With r2SCAN+rVV10, we obtain for a surface Ni atom (bonded to 9 Ni, and to 2 C and Mo of the adsorbate; 0.1 Å above the adsorbate-free surface's top heavy atom) beside reacted Mo(CO)6 (split into C5MoO5 (on Ni) and CO (on Ni)) on uncovered (111) face of nickel (coverage 1.20 per nm²) (remark: other products may be lower) a shortest Ni-Ni bond distance of 2.42 Å, a longest Ni–Ni bond of 2.58 Å, a closest Ni–C contact distance to the adsorbate of 2.08 Å, a largest Ni(surface)–C(adsorbate) bond distance of 2.38 Å and a d(Ni–Mo_ads) of 2.60 Å.